## cubic Al₄Sb₃As (P4̄3m, cubic), ruthenium interstitial defect (Ruᵢ), chemically ordered alloy
DD-RSH-CAM results
remark: a lower state may be missing; this method missed its lab check
minimum stable charge state: 0.00 e

## amorphous HfO₂ film on a monolayer of MoS₂, Hf atom (bonded to 5 O at 1.95 to 2.31 Å and 1 S at 2.52 Å; 2.3 Å from the defect's centre; 2.2 Å into the amorphous HfO2 from the interface) at an O vacancy (charge 0; 1.1 Å into the amorphous HfO2 from the interface) in a stack
HSE06 ΔSCF on HSE06+D3(BJ) geometries results
remark: atoms' shifts narrowly missed their lab check; one small model of the interface; includes a wider rearrangement of the stack; atoms move off their sites; the frozen core made Hf's shifts 21% too large in test molecules
Hf 4f core-level shift relative to the same atom in the defect-free structure: 0.10 eV

## β-Si₃N₄(0001) with NH₂ at 6.0 × 10¹⁴ cm⁻² and NH at 6.0 × 10¹⁴ cm⁻², reaction N-SiH3* + N2H4 → N-SiH2(NHNH2)* + H2 (co-reactant's ligand exchange; following N-H* + SiH3(NiPr2) → N-SiH3* + HNiPr2; the grafted Si is bonded to one NH of the surface), 1.50 nm² surface cell
rev-vdW-DF2//r²SCAN+rVV10 results
remark: r2SCAN+rVV10 missed its lab check on barriers; a higher saddle may lie on the way; the saddle covers only a later part of the step; the saddle covers only part of the step
reverse barrier from the adsorbed products: 1.39 eV

## amorphous In-Ga oxide (In:Ga = 1:5), O atom (bonded to 2 In and 1 Ga; to 1 In and 2 Ga without the defect; 3.45 Å from the defect) at an O vacancy (charge +2; the missing O was bonded to 3 Ga; nearest metals Ga at 1.8 Å, Ga at 1.9 Å, Ga at 3.3 Å, Ga at 3.5 Å and Ga at 3.6 Å)
DFT-r2SCAN results
remark: not checked against measurements; a learned potential made the glass; includes a lasting rearrangement of the glass; without the cell's charged background, about 0.2 eV higher per unit of positive charge; with the core hole its sign may differ
initial-state oxygen 1s core-electron binding energy minus its mean value in the film without defects: -0.34 eV
initial-state chemical shift of the O 1s XPS binding energy from the same atom's defect-free value: -0.78 eV

## ZnO (P63mc) with Hf on 6.25% of the Zn sites (2.6×10²¹ cm⁻³), periodic array of neutral dopants, at the undoped r2SCAN lattice, site symmetry 3m, no spin-orbit coupling
DFT-r2SCAN results
remark: not checked against measurements; another form is close in energy, and other methods may prefer it
E_v(doped) − E_v(undoped) for the lowest sublevel of the split edge: -0.555 eV
spectral weight w of the lowest-lying state split from the VB edge: 8 %
valence band edge shift due to doping (second split component from the bottom): 0.002 eV
spectral weight of the second-lowest sublevel of the split valence band edge: 64 %

## sphalerite-type Al₀.₆₇Sc₀.₃₃N with 2.08% Hf occupancy of the cation sites and 2.08% C occupancy of the anion sites, stress-free, Al₃₁Sc₁₆HfCN₄₇ SQS supercell, one configuration
r²SCAN+rVV10 results
effective coordination number of aluminum: 4.0
average first-shell bond length of Al: 1.915 Å
effective coordination number of scandium: 4.0
average first-shell bond length of Sc: 2.075 Å
effective coordination number of hafnium: 4.0
average first-shell bond length of Hf: 2.052 Å

## amorphous In-Zn oxide (In:Zn = 2:1), O atom (bonded to 3 In; 3.10 Å from the defect) at an O vacancy (charge 0; the missing O was bonded to 3 In and 1 Zn; nearest metals In at 1.6 Å, In at 2.1 Å, In at 2.4 Å, Zn at 2.7 Å and In at 3.7 Å)
DFT-r2SCAN results
remark: not checked against measurements; a learned potential made the glass; it may ionize in a larger cell; with the core hole its sign may differ
initial-state oxygen 1s core-electron binding energy minus its mean value in the film without defects: -0.10 eV
initial-state chemical shift of the O 1s XPS binding energy from the same atom's defect-free value: 0.03 eV

## tetragonal rutile stannic oxide, rhodium-on-tin substitution (RhSn), lowest-energy structure taken separately for each charge
DFT-HSE06 results
remark: the supercell may bias an open shell's anisotropy; not checked against measurements
Fermi level above E_V at which the stable charge state changes between +1 and 0, for a hydrostatic volume change of -1.5%: 0.955 eV
Fermi level above E_V at which the stable charge state changes between +1 and 0, for a hydrostatic volume change of +1.5%: 0.928 eV
ε(+1/0) − E_VBM at -2% biaxial (001) strain: 0.978 eV
ε(+1/0) − E_VBM at +2% biaxial (001) strain: 0.948 eV
(+1/0) charge transition level above the VBM at -1% strain under uniaxial stress along [100]: 0.945 eV
(+1/0) charge transition level above the VBM at +1% strain under uniaxial stress along [100]: 0.940 eV

## bare tetragonal SrTiO3(001), TiO2-ended, ordered monolayer of C6H6O (R-OH → RO* + H*, R = phenyl, H* on a surface anion), packing density 2.2 molecules/nm², 2 per supercell
optB88-vdW on rev-vdW-DF2 geometries results
remark: this kind of calculation missed its lab check; such changes were mostly too negative
ΔWF upon coating (vacuum-level offset, band bending not included): 0.10 eV

## amorphous multicomponent oxide with In, Ga and Zn cations in a mole ratio of 1:1:2, O atom (of a hydroxyl; neighbours Ga at 1.87 Å (which has 4 O), In at 2.16 Å (5 O); H at 1.006 Å; 1.01 Å from the defect) at interstitial H (charge +1; as a hydroxyl; nearest metals Ga at 2.5 Å, Zn at 2.6 Å, Ga at 2.7 Å, In at 2.7 Å and In at 2.8 Å)
r²SCAN ΔSCF results
remark: a learned potential made the glass; includes a lasting rearrangement of the glass; without the cell's charged background, about 0.2 eV higher per unit of positive charge
ΔBE(O 1s) relative to the O mean in the defect-free film: 1.22 eV

## hydroxylated α-Al₂O₃(0001) with a bridging OH density of 15.3 nm⁻², band of the O-H stretch of hydrogen-bonded OH bonded to two Al (the higher in wavenumber of 2 such; 2 modes per cell) at the reacting site after the step O-H* + MoOCl4 → O-MoOCl3* + HCl, 1.4 nm² supercell
rev-vdW-DF2 results
remark: the product may have lower forms
⟨d⟩ of the stretching bonds: 0.975 Å

## reaction in which aqueous H₂O₂ retains its O–O bond while splitting the Mo–N bond of a MoO₂(OH)-NHMoO₂OH cluster mimicking an oxidized molybdenum nitride surface, 1 M etchant, 3 more waters treated explicitly, bond from the metal to the incoming group forms first
ωB97M-V/C-PCM//B3LYP-D4 results
remark: this method missed its lab check; includes the metal's uptake of water; the metal may hold too few waters; forms with a further bridge, which can be much lower, were left out
ΔG of the reactant complex vs. separated reactants (25 °C): -11.7 kJ/mol
Gibbs free energy of the first transition state (Mo-O bond formation) relative to the separated reactants at 25 °C: -15.6 kJ/mol
free energy of intermediate 1 (bond not yet cleaved, new ligand other than water bound to the metal) at 25 °C with respect to the separated reactants: -26.2 kJ/mol
relative free energy of the second transition structure (H transfer) at 25 °C, with the sum of the isolated reactants set to zero: -3.5 kJ/mol
Gibbs energy of the 2nd intermediate with respect to the infinitely separated reactants at 25 °C (bond retained, new group other than water coordinated to the metal): -22.4 kJ/mol
ΔG‡ for Mo-N bond cleavage via TS3 measured from the separated reactants at 25 °C: 8.6 kJ/mol

## Sn at the Ru(0001)/N-terminated WC-type TaN(0001) coincidence interface, interfacial solute density of one atom per 1.01 nm², 16:13 surface cells in coincidence at 13.9°, TaN side strained by 2.2% and 2.2%
DFT-r2SCAN results
remark: not checked against measurements; an idealized interface, with no sites tried inside the TaN; the fracture surfaces are metastable
surface segregation energy, substitutional solute in bulk Ru to the TaN fracture surface, negative if bound: -2.10 eV

## fluorinated rutile GeO2(110), with 5.6 terminal F and 5.6 bridging F per nm², recoil ejection of Ge from the surface, outward kick perpendicular to the surface on the Ge atom (4 Ge-O plus 2 Ge-F surface bonds, 1.96 Å below the top atom), 1.07 nm² supercell at 0 K
PBEsol on r²SCAN geometries results
remark: not checked against measurements
vertical dissociation energy for removing a neutral germanium atom at fixed geometry: 16.04 eV

## a-In-Ga-O (cation ratio In:Ga = 2:1), In atom (bonded to 6 O; 2.75 Å from the defect) at interstitial H (charge +1; as a hydroxyl; nearest metals In at 2.6 Å, In at 2.6 Å, In at 2.8 Å, Ga at 2.8 Å and Ga at 3.0 Å)
DFT-r2SCAN results
remark: such values missed their lab check, which had only other elements; a learned potential made the glass
¹¹⁵In nuclear quadrupole coupling constant (C_Q): 182 MHz
η_Q: 0.80

## hexagonal gallium(III) nitride (GaN) (P6₃mc, hexagonal), zinc on the gallium sublattice at a threading edge dislocation with b = 1/3⟨11-20⟩, Burgers vector 1/3⟨11-20⟩, line along [0001], glide plane (1-100), core structure: 5/7 ring, one defect per 10.4 Å of line
HSE06 on r²SCAN geometries results
remark: the same calculation in r2SCAN missed its lab check in Si
dislocation binding energy (positive = attractive), E_F at 51% of the gap above the VBM, charge +1 at the core and -1 in the bulk: 1.35 eV
dislocation binding energy of the defect with charge +1, positive if attractive: 4.38 eV
dislocation binding energy of the defect with charge -1, positive if attractive: 0.56 eV

## HfSSe-on-HfS₂ bilayer, with the HfSSe layer ordered Se-Hf-S upward, going from AbC AbC to AbC BcA stacking by sliding, stacking listed bottom to top, anions in uppercase, layers strained to a common in-plane lattice constant
DFT (LDA) results
remark: not checked against measurements
maximum interlayer shear stress for sliding out of AbC AbC stacking: 635 MPa

## dissociation step AlH(CH₃)₂(a) → AlH(CH₃)(a) + CH₃(a) on the Al-terminated RuAl(100) slab with extra Al preadsorbed at an areal density of 14.9 nm⁻², 1.07 nm² surface supercell
harmonic transition-state theory on r²SCAN+rVV10//rev-vdW-DF2 results
remark: the same calculation in rev-vdW-DF2 missed its lab check on clean surfaces' barriers; the barrier may be too high, as the path starts above the reactants' lowest state; the layer is metastable; further bonds break past the saddle
log10(k_f/s⁻¹) at 200 °C: 7.9
log10(k_f/s⁻¹) at 300 °C: 8.6
log10(k_f/s⁻¹) at 400 °C: 9.1
log10 of the reverse reaction rate per site in s⁻¹ at unit coverages and 300 °C: 6.2
log10 of the probability of reaction per surface impingement from the gas at 300 °C: 0.0

## Rh(hfac)(CO)2 adsorbed on Rh(211) precovered with 5.6 CO per nm², 1.78 nm² cell, hfac: hexafluoroacetylacetonate
RPBE//rev-vdW-DF2 results
remark: the same calculation in rev-vdW-DF2 missed its lab check on clean surfaces
chemisorption or physisorption energy (negative if bound): 1.40 eV

## zincblende SiGe, antimony-on-silicon substitution next to a silicon vacancy (SbSi–VSi), ordered alloy, total magnetic moment 0 μB for q = +1 and 1 μB for q = 0
DD-r²SCAN results
remark: the same atoms are lower as another defect; the spin is unsure; such values missed their lab check
reorganisation energy λ for q = +1, starting at the q = 0 equilibrium geometry: 0.09 eV
mean number of phonons emitted (Huang–Rhys factor) on relaxing in charge state +1 from the charge 0 geometry: 7.0
effective vibrational quantum ħΩ at charge +1 along the generalized coordinate Q between charge states +1 and 0: 12 meV
reorganisation energy λ for q = 0, starting at the q = +1 equilibrium geometry: 0.10 eV
mean number of phonons emitted (Huang–Rhys factor) on relaxing in charge state 0 from the charge +1 geometry: 7.9
effective vibrational quantum ħΩ at charge 0 along the generalized coordinate Q between charge states +1 and 0: 13 meV

## zincblende indium(III) phosphide (F4̄3m, cubic), chromium-on-indium substitution (CrIn), total magnetic moment 2 μB for q = +1 and 3 μB for q = 0
DD-r²SCAN results
remark: may be a broken-symmetry spin state; from an extrapolated curve; such barriers missed their lab check, and real ones can be far lower
classical e⁻ capture barrier (CCD curve crossing, q_initial = +1): 0.96 eV

## tetragonal zirconium orthosilicate (ZrSiO₄) (I4₁/amd, tetragonal), aluminum-on-silicon substitution next to a phosphorus-on-silicon substitution (AlSi–PSi), lowest-energy structure taken separately for each charge
DFT-HSE06 results
remark: the pair may not be bound; not checked against measurements
Fermi level above E_V at which the stable charge state changes between 0 and -2, for a hydrostatic volume change of -1.5%: 5.955 eV
Fermi level above E_V at which the stable charge state changes between 0 and -2, for a hydrostatic volume change of +1.5%: 5.781 eV
ε(0/-2) − E_VBM at -2% biaxial (001) strain: 5.912 eV
ε(0/-2) − E_VBM at +2% biaxial (001) strain: 5.815 eV
(0/-2) charge transition level above the VBM at -1% strain under uniaxial stress along [100], most favorable defect orientation: 5.876 eV
(0/-2) charge transition level above the VBM at +1% strain under uniaxial stress along [100], most favorable defect orientation: 5.851 eV

## reaction CuI* + Al* → AlI* + Cu* on Al-terminated θ-CuAl2(001) precovered with 15.7 Al per nm², 1.46 nm² surface supercell
harmonic transition-state theory on rev-vdW-DF2 results
remark: this method missed its lab check on clean surfaces' barriers; the surface itself rearranges; it may split as it lands; the barrier may be too low, as DFT didn't follow the whole path; DFT didn't follow the whole path
log₁₀(k_1/s⁻¹), forward step, per site with θ = 1 for each adsorbed reactant, T = 200 °C: 8.5
log₁₀(k_1/s⁻¹), forward step, per site with θ = 1 for each adsorbed reactant, T = 300 °C: 9.2
log₁₀(k_1/s⁻¹), forward step, per site with θ = 1 for each adsorbed reactant, T = 400 °C: 9.7

## amorphous InGaZnO4, reaction In-O + NH3 → In-NH2 + H-O of one molecule with one In-O bond, at one 2.27 Å bond picked for a low product, with the attacked In bonded to 5 O, and the leaving O to 1 Ga, 2 Zn and 1 In at angles of 90°, 95° and 118° to the bond
PBE0-D3(BJ) on r²SCAN+rVV10 geometries results
remark: barely checked against measurements; a learned potential made the glass; other bonds change too; probably about 0.2 eV too low, to judge by coupled cluster on molecules; the search is unsure in glasses with a metal; the attacked bond doesn't fully break; includes a lasting rearrangement of the glass
transition state energy E_TS (referenced to the free gas and pristine glass): 1.61 eV

## hydrogen-covered germanium (001) 2×1 surface, reaction GeH4(g) + H* → GeH3* + H2(g) (exchange with a surface group; the molecule's Ge atom gives one of its own H atoms to the leaving group, and takes the surface's) at a surface Sn atom next to Ge, surface cell area 2.56 nm²
HSE06-D3(BJ)//r²SCAN+rVV10 results
remark: not checked against measurements
activation energy from the adsorbed state: 2.15 eV
E_TS relative to separated reactants: 1.83 eV
maximum uphill energy along the full pathway through desorption, from any state to any later one: 2.15 eV

## reaction Ir(EtCp)(chd)* + O* → Ir(chd)* + cyclo[C(CH2CH3)(O)CHCHCHCH]* on Ir(211), chd: 1,3-cyclohexadiene
rev-vdW-DF2 results
remark: this method missed its lab check; an adsorbate's ring lies on the surface, and has nearly left its metal; a much lower path may exist; only an estimate, as no saddle converged
transition-state energy relative to the separately adsorbed reactants: 3.83 eV

## the gas-phase ligand exchange TiH2I2 + SiH4 → TiH3I + SiH3I
PBE0-D3(BJ)//ωB97X-D3(BJ) results
remark: not checked against measurements
298 K reaction enthalpy: 121.0 kJ/mol

## α-cristobalite SiO₂(101) surface with 4.9 single silanol groups per nm², band of the symmetric C-H stretch of CH3 bonded to C (one mode per cell) at the reacting site after the step O-SiMe3* + ZnEt2 → O-ZnEt* + SiMe3Et (earlier: SiMe3(NMe2) binds at O-H and loses NMe2 as HNMe2), 1.6 nm² supercell
DFT-PBEsol results
remark: not checked against measurements; the product may have lower forms
infrared intensity per cell for polarization perpendicular to the surface: 0.4 km/mol

## gaseous WCl2F3
ωB97M-V//ωB97X-D3(BJ) results
ground-state spin multiplicity: 2

## gaseous RhCl2Br, name: bromodichlororhodium
binary-encounter-Bethe (BEB) theory on G0W0 levels//ωB97X-D3(BJ) results
remark: not checked against measurements; a ground state's spin is unsure
total cross section for ionization by electron impact at 100 eV: 16.1 Å²
total cross section for ionization by electron impact at 200 eV: 12.6 Å²
total cross section for ionization by electron impact at 500 eV: 7.38 Å²
total cross section for ionization by electron impact at 1000 eV: 4.46 Å²

## reaction Ru(CH2CHCHCH2)(PhEt)* → Ru(PhEt)* + CH2CHCHCH2* on Ru(10-15) precovered with 1.2 PhEt per nm², 1.69 nm² cell, PhEt: ethylbenzene
harmonic transition-state theory on rev-vdW-DF2 results
remark: this method missed its lab check on clean surfaces' barriers; an adsorbate's ring lies on the surface, and has nearly left its metal; the barrier may be too high, as the path starts above the reactants' lowest state; the saddle has no imaginary mode on a rigid slab; may be too fast, as any rise to the separated fragments isn't counted
log10(k_f/s⁻¹) at 200 °C: 5.0
log10(k_f/s⁻¹) at 300 °C: 6.5
log10(k_f/s⁻¹) at 400 °C: 7.5

## hexagonal tantalum mononitride (TaN) (P6̄2m, hexagonal), manganese diffusing interstitially
DFT-r2SCAN results
QTAIM charge of Mn in the ground-state configuration: -0.40 e
magnetic moment of Mn in the lowest-energy state: 0 μB
relaxation volume in the lowest-energy state: 16.0 Å^3
d_min(Mn-N) in the lowest-energy configuration: 2.09 Å
d_min(Mn-Ta) in the lowest-energy configuration: 2.19 Å